First-principles data

When Rb<sub>2</sub>Ni<sub>3</sub>S<sub>4</sub> (space group Fmmm) is calculated with r2SCAN meta-GGA, the hole effective mass along the a axis is 1.8 m₀ and the m*<sub>h</sub>,b is 1.8 m₀. We ran r2SCAN meta-GGA on Am2SiO4(CO3) (space group P-1) and found that its net spin moment is 1.09 Bohr magnetons per atom.